Simulation summary

| Formula | Symmetry | Theory | Hole deformation potential [eV] |
|---|---|---|---|
| Cu3S2Tl | C2/m | strained cells' levels (r2SCAN, without spin-orbit coupling) | 1.0 |